gaseous [(TaF5)2]⁺, doublet, cation of: tantalum pentafluoride dimer by ωB97X-D3(BJ) -> interatomic distance d(Ta-Ta) 3.380 Å, Ta-F distance (min.) 1.811 Å